grain-boundary In in bcc Mo, S3 (111)[1-10] symmetric tilt boundary, Mo substitutional site, 2.9 Å off the boundary plane, 1 solute/0.69 nm² by r2SCAN (remark: this method missed its lab check) -> solute segregation energy, referenced to a substitutional site in bulk Mo (negative values favour segregation) -0.02 eV